Calculated properties

Compound & Symmetry & System & Theory & Result \\
\hline
NbVW2 & P2/m & -2.4% uniaxial strain along [010] & DFT-PBE & longest distance from W to its first shell of neighbours 3.249 Å; mean transverse strain 0.869 % \\
Si6TiWZr & P2, no. 3 & -1.5% isotropic strain within the (001) plane & DFT-r2SCAN & longest distance from W to its first shell of neighbours 2.767 Å; strain normal to the (001) plane 0.655 % \\